Computed values

| Compound | System | Theory | Remark | Change in n-type Schottky barrier height, ΔSBH_n (positive with rising EWF) [eV] |
|---|---|---|---|---|
| interstitial F in an amorphous HfO2/amorphous SiO2 stack between TiN(001) electrodes with 1.7 extra O per nm² | 2.0 Å from the electrode's outer plane at interface 2 (with the amorphous SiO2), 8.6×10¹³ per cm² | LAK | one site in one model; only its sign was checked against measurements | 0.12 |
| interstitial hydrogen in an m-HfO2(010) stack contacted on both sides by TiN(001) electrodes, with an O excess of 7.5 nm⁻² | electrode side of interface 2, 3.9 Å from the interface, 9.4×10¹³ /cm² | LAK | one site in one model; only metastable here; only its sign was checked against measurements | -0.03 |
| oxygen vacancy in an Mo(110)/m-HfO2(010)/Mo(110) electrode stack | 4.1 angstrom from the electrode's outer atomic plane at interface no. 2, inside monoclinic HfO2, bonding partners 4 Hf, 9.4×10¹³ per square centimetre | r²SCAN | one site in one model; only metastable here; only its sign was checked against measurements | 0.03 |